Task: estimate the GGA-PBEsol result for NbTi$_3$O$_8$ (space group C2/m) ((100)-plane biaxial strain: +2.4%).
Answer: ΔE vs. the undeformed cell 11.30 meV/atom and half-trace of the in-plane stress tensor (compression negative) 7.292 GPa

Task: estimate the GGA-PBE result for Hf$_3$ZrO$_8$ (space group Amm2) (under +3.6% shear between [010] and [100]).
Answer: ΔE vs. the undeformed cell 7.675 meV/atom and tangential stress 5.977 GPa

Q: What does PET-MAD-S 1.6 (machine-learned potential) give for nickeline (NiAs) (space group P63/mmc) (+2.25% uniaxial strain along [11-20], other dimensions held)?
A: The ΔE vs. the undeformed cell is 4.478 meV/atom and the uniaxial stress (tension positive) is 4.501 GPa.

Task: estimate the PBE+D3(BJ) result for WMoS2Te2 (space group P-6m2) (+4.5% biaxial strain in the (0001) plane, other dimensions held).
Answer: ΔE vs. the undeformed cell 50.40 meV/atom and half-trace of the in-plane stress tensor (compression negative) 8.174 GPa

Q: What does GGA-PBE give for a sheet of PbCl2 (+0.5% uniaxial strain along a shortest lattice vector)?
A: The ΔE vs. the undeformed cell is 0.071 meV/atom and the 2D uniaxial stress σ (positive in tension) is 0.081 N/m.

Task: estimate the GGA-PBEsol result for Ba4Nb2O9 (space group P63/m) (+1.6% biaxial strain in the (0001) plane).
Answer: ΔE vs. the undeformed cell 3.783 meV/atom and half-trace of the in-plane stress tensor (compression negative) 2.273 GPa

Task: estimate the MACE-MPA-0+D3(BJ) (machine-learned potential) result for Sn$_5$O$_6$ (space group P2$_1$/c) (uniaxially strained by +2% along [001]).
Answer: ΔE vs. the undeformed cell 1.366 meV/atom and uniaxial stress (tension positive) 1.274 GPa

Q: What does PET-OMat-S (machine-learned potential) give for Ge$_3$Sc$_2$Se$_3$Te$_3$ (space group C2/m) (uniaxially strained by -0.8% along [001])?
A: The ΔE vs. the undeformed cell is 0.345 meV/atom and the uniaxial stress (tension positive) is -0.521 GPa.

Q: What does PET-OMat-S (machine-learned potential) give for Hf$_5$N$_5$O$_2$ (space group C2/m) ((001)-plane biaxial strain: -1.6%)?
A: The ΔE vs. the undeformed cell is 10.09 meV/atom and the half-trace of the in-plane stress tensor (compression negative) is -8.718 GPa.

Task: estimate the r²SCAN+D3(BJ) result for WMo$_3$S$_8$ (space group Pmm2) ((010)-plane biaxial strain: -1%).
Answer: ΔE vs. the undeformed cell 3.646 meV/atom and half-trace of the in-plane stress tensor (compression negative) -3.114 GPa

Q: What does GGA-PBE give for In2AlAs2Sb (space group Imm2) (+2.4% biaxial strain in the (010) plane, other dimensions held)?
A: The ΔE vs. the undeformed cell is 11.88 meV/atom and the half-trace of the in-plane stress tensor (compression negative) is 2.504 GPa.

Q: What does GGA-PBE give for CdMg$_3$O$_4$ (space group Cm) (under +5.4% shear between [010] and [001])?
A: The ΔE vs. the undeformed cell is 4.432 meV/atom and the tangential stress is 1.972 GPa.

Q: What does GGA-PBEsol give for BaTl$_2$ (space group P6$_3$/mmc) ((0001)-plane biaxial strain: +0.5%)?
A: The ΔE vs. the undeformed cell is 0.300 meV/atom and the half-trace of the in-plane stress tensor (compression negative) is 0.412 GPa.

Task: estimate the GFN1-xTB (tight binding) result for Ti$_5$CN$_4$ (space group Immm) (uniaxially strained by -0.8% along [001]).
Answer: ΔE vs. the undeformed cell 0.450 meV/atom and uniaxial stress (tension positive) -2.341 GPa

Q: What does PET-OMAD-S (machine-learned potential) give for rock salt zirconium nitride (biaxially strained by +2.4% in the (001) plane, cell otherwise fixed)?
A: The ΔE vs. the undeformed cell is 24.18 meV/atom and the half-trace of the in-plane stress tensor (compression negative) is 12.93 GPa.

Task: estimate the DFT-LDA result for a sheet of HfSSe (+0.8% biaxial strain in its plane).
Answer: ΔE vs. the undeformed cell 1.179 meV/atom and avg. in-plane σ$_{2D}$ (tension > 0) 0.740 N/m